Calculated properties

When KUH2Br8 (P-1) is calculated with r2SCAN+rVV10, the n-type DOS effective mass is 21 m_0, the conduction band effective density of states Nc at room temperature is 2.4e+21 cm⁻³, the splitting between the lowest CB and the next like-spin CB is 0.00 eV, the DOS effective mass m*_DOS (holes) is 22 m_0, the valence-band effective DOS at room temperature is 2.5e+21 cm⁻³ and the VB1–VB2 splitting in the spin channel of the VBM is 0.40 eV. When tetragonal MoNbRhTi (P4mm, no. 99) is calculated with r2SCAN, the elastic tensor component C11 is 340 GPa, the elastic tensor component C12 is 163 GPa, the elastic tensor component C13 is 130 GPa, the elastic tensor component C33 is 362 GPa, the elastic tensor component C44 is 44.5 GPa and the elastic tensor component C66 is 54.8 GPa. When C6H9ClN2O6S (P21) is calculated with r2SCAN+rVV10, the elastic tensor component C44 is 11.8 GPa, the elastic tensor component C55 is 8.0 GPa, the elastic tensor component C66 is 12.6 GPa, the elastic tensor component C15 is -4.3 GPa, the elastic tensor component C25 is 0.7 GPa and the elastic tensor component C35 is -4.4 GPa. We ran r2SCAN shifted to the HSE06 gap with spin–orbit coupling on orthorhombic Na8PoSb2 (Immm, no. 71) and found that its refractive index for 589 nm light polarised parallel to the a-axis is 3.19, its refractive index nb at 589 nm is 3.28 and its nc(589 nm) is 3.19. We ran r2SCAN on Tm2H4S (R-3m) (remark: 4f levels left out) and found that its calculated minimum direct energy gap is 1.73 eV. When Rb3La2AcSe6 (C2/m) is calculated with r2SCAN+rVV10, the enthalpy of formation is -2.1 eV/atom. When LaMg4Pd2 (Cmmm) is calculated with r2SCAN, the mean Bader atomic volume of lanthanum is 24.0 Å³, the mean Bader atomic volume of magnesium is 12.2 Å³ and the mean Bader atomic volume of palladium is 40.0 Å³. We ran r2SCAN on orthorhombic BHK2O3 (Pnma, no. 62) and found that its calculated minimum direct energy gap is 4.19 eV.